First-principles data

formula; space group; system; method; remark; initial-state Hf 4f core-level shift ΔEB with respect to the perfect crystal for the atom at 2.8 Å from the defect centre [eV]; initial-state Hf 4f core-level shift ΔEB with respect to the perfect crystal for the atom at 3.2 Å from the defect centre [eV]; initial-state Hf 4f core-level shift ΔEB with respect to the perfect crystal for the atom at 4.5 Å from the defect centre [eV]
monoclinic HfO₂; No. 14; Sr–Cu complex (Sr_Hf–Cuᵢ), charge state +1; DFT-r2SCAN; such values missed their lab check, which had only other elements; 0.26; 0.27; 0.44